the reaction Ru(acac)2(CO)2* + O* → Ru(CH3C(O)CHC(CH2)O)(acac)(CO)2* + OH* on Ru(0001) (acac: acetylacetonate) was studied in rev-vdW-DF2 (remark: this method missed its lab check), where its ΔE‡ from the separately adsorbed reactants equals 1.19 eV.
Within transition-state theory on r²SCAN+rVV10, the reaction C4H9S* → C4H8 + S* + H* at a full inhibitor layer of butanethiol (bound by BuSH + OH* → C4H9S* + H2O; 4.1 per nm²) on native oxide of tungsten, modeled as amorphous WO3 with 4.1 OH per nm² (lateral cell area: 1.46 nm²) (remark: this method missed its lab check on layers' densities and losses; one patch of a glass that a learned potential made) is found to have an Arrhenius activation energy for the forward reaction (250 °C) of 1.66 eV, a forward Arrhenius parameter lg(A/s⁻¹) at 250 °C of 12.7, a log10 of the first-order rate constant of the forward reaction in s⁻¹ at 250 °C of -3.2, a lg(k_rev/s⁻¹), T = 250 °C of 4.3, an Ea for desorption of the gaseous product (Arrhenius, 250 °C) of 0.41 eV and a log10 of the pre-exponential factor for product desorption in s⁻¹ at 250 °C of 16.8.
An O atom (bonded to 2 Ga and 2 Zn; 2.54 Å from the defect) at an O vacancy holding one H (charge -1; as H on metal; the missing O was bonded to 3 Ga and 1 Zn; nearest metals Ga at 2.0 Å, Ga at 2.2 Å, Ga at 2.4 Å, Zn at 2.4 Å and Ga at 3.0 Å) in amorphous InGaZnO_x (In/Ga/Zn molar ratio 1/3/2) was studied in LAK on r²SCAN geometries (remark: such values missed their lab check; a learned potential made the glass; it may ionize in a larger cell; metals trap two of the electrons, and in HSE06 such forms are almost never as stable as charge +1; includes a lasting rearrangement of the glass), where its electric quadrupole coupling constant C_Q of the O-17 nucleus equals 4.25 MHz.
Within ωB97M-V/C-PCM//B3LYP-D4, the aqueous cleavage of the Si-Cl bond of SiH(SiH3)2-Cl (a cluster model of silicon after a halogen's etch) by F⁻ (3 further explicit waters, etchant at 1 mol/L, associative path) (remark: this method missed its lab check; no saddle was found, so a constrained structure stands in for it) is found to have a Gibbs free energy change ΔG on going from the separated reactants to the second TS (Si–Cl scission) at 25 °C of -16.2 kJ mol⁻¹.